DFT results

compound, space group, system, method, result
hexagonal WMoS2Se2, P-6m2, +1% biaxial strain in the (0001) plane, PBE+D3(BJ), lattice strain Δd/d0 of the (0001) planes -0.345 %
orthorhombic SnSe2 (stannic selenide), Ibam, -, r2SCAN+rVV10, harmonic average of the effective mass of holes over crystal directions 0.525 m_0
cubic CsKO, F-43m, -0.8% biaxial strain in the (111) plane, DFT-LDA, strain energy per atom -0.115 meV atom⁻¹; mean biaxial stress (tension positive) 0.092 GPa
trigonal InGa2N3, P3m1, -, HSE06 hybrid DFT, calculated bandgap 1.59 eV